With r2SCAN+rVV10, we obtain for AuAsO4 (space group Cc) an O 2p orbital occupancy per atom of 4.9 and a band center ε_2p − E_VBM of occupied O states of -2.89 eV.
Calculations on CuNiSnO4 (space group Imma) with r2SCAN+U yield a Cu 3d orbital occupancy per atom of 9.2, a band center ε_3d − E_VBM of occupied Cu states of -4.10 eV, a Ni 3d orbital occupancy per atom of 8.2, a band center ε_3d − E_VBM of occupied Ni states of -2.75 eV, a Sn 5s orbital occupancy per atom of 0.7 and a band center ε_5s − E_VBM of occupied Sn states of -7.21 eV.
With r2SCAN+U, we obtain for MnBa2O3 (space group C2/c) a Ba 5p orbital occupancy per atom of 5.8, a band center ε_5p − E_VBM of occupied Ba states of -11.85 eV, a Mn 3d orbital occupancy per atom of 5.2, a band center ε_3d − E_VBM of occupied Mn states of -2.52 eV, an O 2p orbital occupancy per atom of 5.3 and a band center ε_2p − E_VBM of occupied O states of -2.36 eV.
With r2SCAN+U, we obtain for Pb2Pu2O7 (space group Cm) a Pb 6s orbital occupancy per atom of 1.8, a band center ε_6s − E_VBM of occupied Pb states of -5.79 eV, a Pb 6p orbital occupancy per atom of 0.8, a band center ε_6p − E_VBM of occupied Pb states of -3.16 eV, a Pu 6d orbital occupancy per atom of 1.5 and a band center ε_6d − E_VBM of occupied Pu states of -3.82 eV.
Calculations on Ni3Ca2Ge5 (space group Ibam) with r2SCAN meta-GGA yield a Ni 3d orbital occupancy per atom of 8.9, a DOS-weighted average of E − EF over occupied Ni 3d states of -2.19 eV, a Ge 4s orbital occupancy per atom of 1.5, a DOS-weighted average of E − EF over occupied Ge 4s states of -8.84 eV, a Ge 4p orbital occupancy per atom of 3.1 and a DOS-weighted average of E − EF over occupied Ge 4p states of -3.48 eV.
Calculations on AmAg3Se3 (space group R-3) with r2SCAN meta-GGA yield an Ag 4d orbital occupancy per atom of 9.8, a DOS-weighted average of E − EF over occupied Ag 4d states of -3.96 eV, an Am 6d orbital occupancy per atom of 2.0, an Am 5f orbital occupancy per atom of 6.6, a DOS-weighted average of E − EF over occupied Am 5f states of -0.66 eV and a Se 4p orbital occupancy per atom of 4.7.
Calculations on SnRu4Ti3 (space group Pmmm) with r2SCAN meta-GGA yield a Ti 3d orbital occupancy per atom of 2.7, a DOS-weighted average of E − EF over occupied Ti 3d states of -2.76 eV, a Ru 4d orbital occupancy per atom of 7.4, a DOS-weighted average of E − EF over occupied Ru 4d states of -2.93 eV, a Sn 5s orbital occupancy per atom of 1.2 and a DOS-weighted average of E − EF over occupied Sn 5s states of -9.12 eV.
Calculations on ThNa2Cs2O4 (space group C2/m) with r2SCAN meta-GGA yield a Cs 5p orbital occupancy per atom of 5.9, a band center ε_5p − E_VBM of occupied Cs states of -8.10 eV, a Th 6d orbital occupancy per atom of 1.5, a band center ε_6d − E_VBM of occupied Th states of -1.80 eV, a Th 5f orbital occupancy per atom of 0.7 and a band center ε_5f − E_VBM of occupied Th states of -0.79 eV.
Calculations on InAgBa4 (space group P4/mmm) with r2SCAN meta-GGA yield an In 5p orbital occupancy per atom of 2.9 and a DOS-weighted average of E − EF over occupied In 5p states of -0.99 eV.
Calculations on CuAsF6 (space group Fm-3m) with r2SCAN meta-GGA yield a Cu 3d orbital occupancy per atom of 9.6, a DOS-weighted average of E − EF over occupied Cu 3d states of -0.58 eV, an As 4s orbital occupancy per atom of 0.8, a DOS-weighted average of E − EF over occupied As 4s states of -12.00 eV, an As 4p orbital occupancy per atom of 0.9 and a DOS-weighted average of E − EF over occupied As 4p states of -9.41 eV.
With r2SCAN+rVV10, we obtain for C13H9CoN5O5 (space group C2/c) a N 2p orbital occupancy per atom of 3.0, a band center ε_2p − E_VBM of occupied N states of -6.47 eV, a H 1s orbital occupancy per atom of 0.7 and a band center ε_1s − E_VBM of occupied H states of -7.44 eV.
Calculations on TiCu3CsSe4 (space group P21/m) with r2SCAN+rVV10 yield a Cs 5p orbital occupancy per atom of 6.0, a band center ε_5p − E_VBM of occupied Cs states of -8.53 eV, a Cu 3d orbital occupancy per atom of 9.7, a band center ε_3d − E_VBM of occupied Cu states of -2.31 eV, a Ti 3d orbital occupancy per atom of 2.8 and a band center ε_3d − E_VBM of occupied Ti states of -2.47 eV.
Calculations on Al3MgLa2 (space group R-3m) with r2SCAN meta-GGA yield a La 5d orbital occupancy per atom of 2.5, a DOS-weighted average of E − EF over occupied La 5d states of -1.87 eV, a La 4f orbital occupancy per atom of 0.1, a DOS-weighted average of E − EF over occupied La 4f states of -1.24 eV, an Al 3p orbital occupancy per atom of 2.3 and a DOS-weighted average of E − EF over occupied Al 3p states of -2.42 eV.
Calculations on TcY3O7 (space group C2221) with r2SCAN meta-GGA yield an Y 4d orbital occupancy per atom of 1.1, a band center ε_4d − E_VBM of occupied Y states of -3.59 eV, a Tc 4d orbital occupancy per atom of 4.5, a band center ε_4d − E_VBM of occupied Tc states of -4.27 eV, an O 2p orbital occupancy per atom of 4.9 and a band center ε_2p − E_VBM of occupied O states of -3.24 eV.
Calculations on In4SrBa5 (space group P4/mmm) with r2SCAN meta-GGA yield a Ba 5p orbital occupancy per atom of 6.0, a DOS-weighted average of E − EF over occupied Ba 5p states of -14.19 eV, an In 5s orbital occupancy per atom of 1.7, a DOS-weighted average of E − EF over occupied In 5s states of -5.01 eV, an In 5p orbital occupancy per atom of 2.7 and a DOS-weighted average of E − EF over occupied In 5p states of -0.98 eV.
Calculations on WTeO6 (space group Fm-3m) with r2SCAN meta-GGA yield an O 2p orbital occupancy per atom of 5.0 and a band center ε_2p − E_VBM of occupied O states of -2.86 eV.
With r2SCAN meta-GGA, we obtain for Be2Pd3Ti (space group P4/mmm) a Ti 3d orbital occupancy per atom of 2.8, a DOS-weighted average of E − EF over occupied Ti 3d states of -1.82 eV, a Pd 4d orbital occupancy per atom of 9.2 and a DOS-weighted average of E − EF over occupied Pd 4d states of -3.95 eV.
Calculations on Bi2RhSr (space group P4/nmm) with r2SCAN+rVV10 yield a Rh 4d orbital occupancy per atom of 8.5, a DOS-weighted average of E − EF over occupied Rh 4d states of -2.52 eV, a Bi 6s orbital occupancy per atom of 1.8, a DOS-weighted average of E − EF over occupied Bi 6s states of -11.05 eV, a Bi 6p orbital occupancy per atom of 3.6 and a DOS-weighted average of E − EF over occupied Bi 6p states of -2.69 eV.
With r2SCAN meta-GGA, we obtain for SnPbFr (space group P4/nmm) a Sn 5p orbital occupancy per atom of 2.9 and a DOS-weighted average of E − EF over occupied Sn 5p states of -1.93 eV.
With r2SCAN meta-GGA, we obtain for IrNbGe (space group Pnma) a Nb 4d orbital occupancy per atom of 4.2, a DOS-weighted average of E − EF over occupied Nb 4d states of -2.78 eV, an Ir 5d orbital occupancy per atom of 8.0, a DOS-weighted average of E − EF over occupied Ir 5d states of -3.57 eV, a Ge 4s orbital occupancy per atom of 1.3 and a DOS-weighted average of E − EF over occupied Ge 4s states of -10.37 eV.
Calculations on MgAgF4 (space group P21/c) with r2SCAN meta-GGA yield an Ag 4d orbital occupancy per atom of 9.3, a band center ε_4d − E_VBM of occupied Ag states of -2.23 eV, a F 2p orbital occupancy per atom of 5.7 and a band center ε_2p − E_VBM of occupied F states of -3.00 eV.
Calculations on Li3Cr2VO6 (space group C2/m) with r2SCAN+U yield a Cr 3d orbital occupancy per atom of 4.1, a band center ε_3d − E_VBM of occupied Cr states of -2.99 eV, a V 3d orbital occupancy per atom of 3.2, a band center ε_3d − E_VBM of occupied V states of -2.46 eV, an O 2p orbital occupancy per atom of 5.1 and a band center ε_2p − E_VBM of occupied O states of -4.28 eV.
Calculations on CsGdMo2O8 (space group P2/c) with r2SCAN meta-GGA yield a Mo 4d orbital occupancy per atom of 3.4, a band center ε_4d − E_VBM of occupied Mo states of -3.70 eV, an O 2p orbital occupancy per atom of 4.8 and a band center ε_2p − E_VBM of occupied O states of -1.98 eV.
Calculations on Sn12Co4La (space group Im-3) with r2SCAN meta-GGA yield a La 5d orbital occupancy per atom of 2.4, a DOS-weighted average of E − EF over occupied La 5d states of -2.47 eV, a La 4f orbital occupancy per atom of 0.2, a DOS-weighted average of E − EF over occupied La 4f states of -1.35 eV, a Co 3d orbital occupancy per atom of 8.0 and a DOS-weighted average of E − EF over occupied Co 3d states of -1.63 eV.